{"compound": "Ge2SeTe", "space_group": "P21/m, monoclinic", "system": "two-dimensional crystal, 1-layer", "method": "rev-vdW-DF2", "mean distance to the closest neighbouring atom [Å]": 2.653, "z_max − z_min of the atomic positions [Å]": 8.774, "unit cell dimension a [Å]": 4.086, "cell parameter along the b axis [Å]": 4.288}
{"compound": "NaFeAs(100) surface", "space_group": "P4/nmm, tetragonal", "system": "slab thickness = 3.9 Å", "method": "PBEsol", "remark": "doubtful", "mean distance to the closest neighbouring atom [Å]": 2.426, "film thickness measured between the outermost atomic centers [Å]": 2.589, "closest atom–atom distance [Å]": 2.232}
{"compound": "NbMo2(0001) surface", "space_group": "P-3m1, trigonal", "system": "slab thickness = 11.2 Å", "method": "PBE", "mean distance to the closest neighbouring atom [Å]": 2.650, "film thickness measured between the outermost atomic centers [Å]": 9.683, "closest atom–atom distance [Å]": 2.483}
{"compound": "TiSi", "space_group": "Cmmm", "system": "(010) surface, 10.5 Å film", "method": "PBE", "mean distance to the closest neighbouring atom [Å]": 2.633, "film thickness measured between the outermost atomic centers [Å]": 8.571, "closest atom–atom distance [Å]": 2.632}
{"compound": "Sc3Al2N5", "space_group": "I4/mmm", "system": "(110) surface, 6.5 Å film", "method": "PBEsol", "mean distance to the closest neighbouring atom [Å]": 2.061, "film thickness measured between the outermost atomic centers [Å]": 4.392, "closest atom–atom distance [Å]": 1.948}
{"compound": "MgCd4Se5(100) surface", "space_group": "I-4m2, tetragonal", "system": "slab thickness = 8.6 Å", "method": "PBEsol", "mean distance to the closest neighbouring atom [Å]": 2.574, "film thickness measured between the outermost atomic centers [Å]": 6.952, "closest atom–atom distance [Å]": 2.520}
{"compound": "CuPt-ordered InGaP2", "space_group": "R3m", "system": "(11-20) surface, 6.0 Å film", "method": "PBEsol", "mean distance to the closest neighbouring atom [Å]": 2.316, "film thickness measured between the outermost atomic centers [Å]": 4.580, "closest atom–atom distance [Å]": 2.168}
{"compound": "PdAg3", "space_group": "P-6m2", "system": "(11-20) surface, 4.2 Å film", "method": "r2SCAN", "mean distance to the closest neighbouring atom [Å]": 2.763, "film thickness measured between the outermost atomic centers [Å]": 2.809, "closest atom–atom distance [Å]": 2.586}
{"compound": "4H-Ag", "space_group": "P63/mmc", "system": "(0001) surface, 7.0 Å film", "method": "PBEsol", "mean distance to the closest neighbouring atom [Å]": 2.848, "film thickness measured between the outermost atomic centers [Å]": 4.632, "closest atom–atom distance [Å]": 2.848}
{"compound": "Zr2Ir(101) surface", "space_group": "I4/mcm, tetragonal", "system": "slab thickness = 6.4 Å", "method": "PBEsol", "mean distance to the closest neighbouring atom [Å]": 2.653, "film thickness measured between the outermost atomic centers [Å]": 4.733, "closest atom–atom distance [Å]": 2.619}
{"compound": "rock salt YAs(001) surface", "system": "slab thickness = 11.7 Å", "method": "PBE", "mean distance to the closest neighbouring atom [Å]": 2.868, "film thickness measured between the outermost atomic centers [Å]": 8.879, "closest atom–atom distance [Å]": 2.824}
{"compound": "In2BiTe3", "system": "film, in (10-10) orientation,, t_film ≈ 8 Å, surface ∥ parent {211}_cubic, outermost In → Ga", "method": "PBEsol", "mean distance to the closest neighbouring atom [Å]": 2.926, "z_max − z_min of the atomic positions [Å]": 6.114, "distance from a substituted site to the nearest host atom in the film [Å]": 2.857}
{"compound": "Ru4Cu3Al3", "space_group": "C2/m", "system": "(100) surface, 14.5 Å film", "method": "r2SCAN", "mean distance to the closest neighbouring atom [Å]": 2.506, "film thickness measured between the outermost atomic centers [Å]": 13.09, "closest atom–atom distance [Å]": 2.427}
{"compound": "Mo4S5SeTe2", "space_group": "Cm", "system": "sheet, 2 layers", "method": "r2SCAN+D3(BJ)", "mean distance to the closest neighbouring atom [Å]": 2.461, "z_max − z_min of the atomic positions [Å]": 10.23, "mean interlayer distance [Å]": 6.641}
{"compound": "β-PbF2(111) surface", "system": "slab thickness = 3.5 Å", "method": "PBE", "mean distance to the closest neighbouring atom [Å]": 2.581, "film thickness measured between the outermost atomic centers [Å]": 1.639, "closest atom–atom distance [Å]": 2.581}
{"compound": "CoNiAl2(110) surface", "space_group": "P4/mmm, tetragonal", "system": "slab thickness = 8.0 Å", "method": "PBEsol", "mean distance to the closest neighbouring atom [Å]": 2.417, "film thickness measured between the outermost atomic centers [Å]": 6.204, "closest atom–atom distance [Å]": 2.373}
{"compound": "CdZnO2", "space_group": "R3m", "system": "(11-20) surface, 6.6 Å film", "method": "LDA", "mean distance to the closest neighbouring atom [Å]": 1.932, "film thickness measured between the outermost atomic centers [Å]": 5.401, "closest atom–atom distance [Å]": 1.833}
{"compound": "3R-CaSi2", "space_group": "R-3m", "system": "(11-20) surface, 9.5 Å film", "method": "r2SCAN", "mean distance to the closest neighbouring atom [Å]": 2.566, "film thickness measured between the outermost atomic centers [Å]": 7.847, "closest atom–atom distance [Å]": 2.287}
{"compound": "W5Mo2", "space_group": "Fmmm", "system": "(100) surface, 4.7 Å film", "method": "r2SCAN", "mean distance to the closest neighbouring atom [Å]": 2.545, "film thickness measured between the outermost atomic centers [Å]": 3.120, "closest atom–atom distance [Å]": 2.466}
{"compound": "LiPd2Cu(110) surface", "space_group": "Fm-3m, cubic", "system": "slab thickness = 10.6 Å", "method": "PBE", "mean distance to the closest neighbouring atom [Å]": 2.567, "film thickness measured between the outermost atomic centers [Å]": 8.975, "closest atom–atom distance [Å]": 2.516}
{"compound": "Ga2AlAs3", "space_group": "Cm", "system": "(010) surface, 12.1 Å film", "method": "PBEsol", "mean distance to the closest neighbouring atom [Å]": 2.450, "film thickness measured between the outermost atomic centers [Å]": 10.57, "closest atom–atom distance [Å]": 2.429}
{"compound": "rock-salt HfC", "space_group": "Fm-3m", "system": "(001) surface, 11.6 Å film", "method": "PBE", "mean distance to the closest neighbouring atom [Å]": 2.277, "film thickness measured between the outermost atomic centers [Å]": 9.314, "closest atom–atom distance [Å]": 2.223}
{"compound": "alpha-NiS", "space_group": "P63/mmc", "system": "(10-10) surface, 8.8 Å film", "method": "PBEsol", "mean distance to the closest neighbouring atom [Å]": 2.300, "film thickness measured between the outermost atomic centers [Å]": 7.706, "closest atom–atom distance [Å]": 2.285}
{"compound": "L10 FePt", "space_group": "P4/mmm", "system": "(110) surface, 9.5 Å film", "method": "PBEsol", "mean distance to the closest neighbouring atom [Å]": 2.618, "film thickness measured between the outermost atomic centers [Å]": 7.539, "closest atom–atom distance [Å]": 2.607}